Simulation summary

1. Ca2Au6Sb [P-3m1], (10-10) surface, 16.5 Å film: HSE06 (remark: doubtful: it includes the strain energy of another functional's geometry) surface energy 0.81 J/m2